Within binary-encounter-Bethe (BEB) theory on Hartree-Fock orbitals with an ωB97M-V threshold, gaseous PbS (name: lead monosulfide) (remark: not checked against measurements; too low, as an outer core shell is left out) is found to have a total electron-impact ionization cross section at 70 eV of 8.93 Å², a total electron-impact ionization cross section at 100 eV of 7.99 Å², a total electron-impact ionization cross section at 200 eV of 5.63 Å², a total electron-impact ionization cross section at 500 eV of 3.02 Å² and a total electron-impact ionization cross section at 1000 eV of 1.76 Å². the gas-phase reaction Al(allyl)Cl2 → AlCl2 + allyl was studied in CCSD(T)//PBE0-D3(BJ) (remark: not checked against measurements; the program warned about an electronic state), where its bond dissociation enthalpy at 298 K equals 280.2 kJ/mol. An interstitial Fe atom (Fe_i) in silicon-I (charge +1, spin 3/2, about C3v symmetry, nucleus: Si with 4 Si at 2.35 to 2.36 Å, 4.53 Å from the atom with the most spin, mean of 3 alike) was studied in DD-PBE0 on HSE06 geometries, where its net spin on the atom (in its Voronoi cell) equals 0.005 electrons. H2S/α-Al2O3(0001) (clean surface) (0.73 intact molecules per nm²) was studied in r²SCAN+rVV10 (remark: at best metastable, as a reacted form is lower in r2SCAN+rVV10), where its net Bader charge on the adsorbate equals 0.01 e and its vacuum level shift on adsorption equals -0.28 eV. Within rev-vdW-DF2, S substituting for one Cu atom at a depth of 4.1 Å in Cu(111) (remark: this method missed its lab check on pure metals) is found to have a substitution energy (S taken from gaseous H2S minus H2, Cu returned to solid Cu) of 0.53 eV. Within transition-state theory on rev-vdW-DF2//r²SCAN+rVV10, the reaction [C2H4S2]H* + MoO2Cl2 → [C2H4S2]MoO2Cl* + HCl at a full inhibitor layer of 1,2-ethanedithiol (bound by ethanedithiol + NH2* → C2H5S2* + NH3; 3.4 per nm²) on a-Si3N4 with 4.3 NH2/nm² and 4.3 NH/nm² (at a gas pressure of 10 Pa, in a 1.16 nm² simulation cell) (remark: not checked against measurements; its edge-sharing tetrahedra may be unusually reactive; one patch of a glass that a learned potential made; the reference layer relaxed to a lower form; the slab has a lower form; with estimated vibrations) is found to have a Arrhenius activation energy of the reaction from the adsorbed state (400 °C) of 0.84 eV, a log10 of the rate constant of the reaction from the adsorbed state in s⁻¹ (400 °C) of 7.0, a log10 of the reverse rate constant in s⁻¹ (400 °C) of 8.4 and a log10 of the reaction probability per collision (400 °C) of -7.3. the NiSi thermal ALD recipe (first pulse: Ni(TMEDA)Cl2, second pulse: SiH3CH3, substrate: Ni/Si-terminated NiSi(111)) (doses: 10 Pa for 2 s then 100 Pa for 10 s, with 5 s purges, tmeda: tetramethylethylenediamine) was studied in a mean-field microkinetic model on r²SCAN+rVV10//rev-vdW-DF2 (worse than guessing on published processes) (remark: this model missed its lab check; growth from the precursor alone may be false; the model has no sink for the precursor's carbon, so any that stays limits growth; some by-products' volatility is assumed; the precursor may be bound too weakly, as this method favours another spin; no growth of NiSi; that may be false, as this functional puts deposition too far uphill), where its net Ni growth per cycle (100 °C) equals 0.00 atoms/nm² and its net Si growth per cycle (100 °C) equals 0.00 atoms/nm². atomic boron adsorbed on Al-terminated Al3Ti(110) was studied in rev-vdW-DF2 (remark: the surface itself rearranges), where its net Bader charge on the adsorbate equals -2.23 e, its work function change on adsorption (one adsorbate per 1.4 nm²) equals -0.09 eV and its highest harmonic wavenumber of the adsorbate equals 677 cm-1. Within r²SCAN+rVV10//rev-vdW-DF2, the reaction iPr-amd* + O* → CH3CH(CH2)NC(CH3)NCH(CH3)CH3* + OH* on Co(0001) (iPr-amd: N,N'-diisopropylacetamidinate) (remark: the same calculation in rev-vdW-DF2 missed its lab check; its magnetic state may differ from rev-vdW-DF2's) is found to have an activation barrier from the separately adsorbed reactants of 1.28 eV. Y substituting for Si (YSi) in 4H-silicon carbide (P63mc) (charge-state-specific ground-state geometry) was studied in HSE06 (remark: not checked against measurements), where its relaxation volume (charge 0) equals 13.9 Å³, its slope of the formation energy with tensile biaxial strain in the (001) plane (charge 0) equals -417 meV/%, its slope of the formation energy with tensile strain under uniaxial stress along [100] (charge 0, minimum over orientations) equals -170 meV/% and its slope of the formation energy with tensile strain under uniaxial stress along [100] (charge 0, maximum over orientations) equals -155 meV/%. Within r²SCAN-D4//ωB97X-D3(BJ), CrO2Cl2 + HCOOH → CrO2(HCOO)Cl + HCl (gas-phase protonolysis) (remark: the same calculation in ωB97M-V missed its lab check on activation energies) is found to have an activation enthalpy at 298 K (from separated reactants, singlet path) of 43.9 kJ/mol. a two-atom system of uncharged Rh and Os in free space (pair energy minus the sum of the isolated-atom energies, lowest state found) was studied in scalar-relativistic MP2 (remark: not checked against measurements; less sure, as one determinant describes the pair poorly), where its interaction energy (1 Å apart) equals 239.9 eV. Within LAK on r²SCAN geometries, an O atom (bonded to 1 In and 3 Ga; 2.71 Å from the defect) at an O vacancy holding one H (charge +1; as H on metal; the missing O was bonded to 1 In and 3 Ga; nearest metals Ga at 2.1 Å, Ga at 2.1 Å, In at 2.2 Å, Ga at 2.4 Å and Ga at 3.2 Å) in a-InGaO (In:Ga = 1:2) (remark: such values missed their lab check; a learned potential made the glass; the sign means little, as η is near 1) is found to have a quadrupole coupling C_Q of ¹⁷O of -1.87 MHz. [0001](10-10) slip in gallium arsenide (P63mc) (slip between atomic layers separated by 2.31 Å) was studied in LDA on r²SCAN geometries (remark: not checked against measurements; the true top may lie between two points), where its unstable stacking fault energy (relaxed only along the normal) equals 1346 mJ/m². Within rev-vdW-DF2, adsorbed AlClF2 on Al/Rh-terminated RhAl(110) (remark: this method missed its lab check; some starts fell apart, so it may be short-lived) is found to have an adsorption energy (negative if bound) of -2.02 eV and a formation energy (against Al(s), HCl(g), HF(g) and H2(g)) of -5.51 eV. Within r²SCAN+rVV10//rev-vdW-DF2, the reaction Mo((CH3)3CN)* → Mo* + (CH3)3CN* on Si-terminated hexagonal MoSi2(10-11) (remark: the same calculation in rev-vdW-DF2 missed its lab check; the saddle has no imaginary mode on a rigid slab; the barrier may be too low, as DFT didn't follow the whole path) is found to have an activation barrier from the adsorbed reactant of 1.22 eV.